## distorted form of the adsorbate-free c-TaN(100) surface, surface Ta atom (bonded to 5 N, and to Cl of the adsorbate; 0.5 Å below the adsorbate-free surface's top heavy atom; one of 2 alike) beside reacted SOCl2 (split into OS (on Ta) and 2 × Cl (on Ta)), adsorption density 0.65 nm⁻²
PBEsol ΔSCF on r²SCAN+rVV10 geometries results
remark: its lab check passed, but had no case like this; the thin slab distorts; the surface is metastable, as it has a lower form; the slab is probably too thin, so it may be 0.4 eV off; other products may be lower
core-level Ta 4f7/2 binding-energy shift (relative to the substrate's own line): 0.01 eV

## hydroxylated (-111) surface of monoclinic HfO$_{2}$ with 2.3 terminal and 2.3 bridging OH groups per nm², Ta atom (in C8H24N4Ta; bonded to 4 N, and to 2 O of the surface) of the adsorbed product of the step O-H* + Ta(NMe2)5 → O-Ta(NMe2)4* + HNMe2, adsorption density 0.76 nm⁻²
HSE06 ΔSCF on r²SCAN+rVV10 geometries results
remark: not checked against measurements; the product may have lower forms; less sure for a transition metal in a compound
core-level Ta 4f7/2 binding-energy shift (relative to Ta bonded to 5 N in gaseous Ta(NMe2)5): 0.84 eV

## Si(100)-(2×1), with one NH2 and one H on each dimer, and every NH2 on the same side of the row, Ta atom (bonded to 5 Cl, and to N of the surface) of intact adsorbed TaCl5, coverage 0.85 per nm²
r²SCAN ΔSCF on r²SCAN+rVV10 geometries results
remark: not checked against measurements; less sure, as electrons probably drifted into a level that the hole pulls down; less sure for a transition metal in a compound
core-level Ta 4f7/2 binding-energy shift (relative to Ta bonded to 5 Cl in gaseous TaCl5): -3.24 eV
final-state (screening) part of the Ta 4f7/2 shift (relative to Ta bonded to 5 Cl in gaseous TaCl5): -2.29 eV